Simulation summary

compound, system, method, remark, EB(Hf 4f7/2) − EB(substrate Hf 4f7/2) [eV]
clean monoclinic HfO2(-111) surface, "surface Hf atom (bonded to 6 O, and to O of the adsorbate; 1.1 Å below the adsorbate-free surface's top heavy atom; one of 3 alike) beside the adsorbed product of the step Ti(OiPr)4 → Ti(OiPr)3* + OiPr*, adsorbate coverage of 0.76 per nm²", HSE06 ΔSCF on r²SCAN+rVV10 geometries, "its lab check passed, but had no case like this; the product may have lower forms; less sure for a transition metal in a compound", -0.01